DFT results

When Irᵢ in beta-Si₃N₄ (space group #176) (net spin 2 μB at charge +1 and 1 μB at charge 0) is calculated with DD-r2SCAN (remark: such values missed their lab check), the emission FWHM at 0 K for electron capture in charge state +1 is 0.40 eV and the emission bandwidth at 0 K for hole capture by a center of charge 0 is 0.48 eV.
When interstitial H in monoclinic ZrO2 (space group P21/c) (net spin 1 μB at charge 0 and 0 μB at charge -1, in a metastable form at charge -1) is calculated with HSE06 (remark: one charge is never the lowest (negative U); a lower electronic state was found; the host also self-traps holes; such values missed their lab check), the emission bandwidth at 0 K for hole capture by a center of charge -1 is 0.48 eV.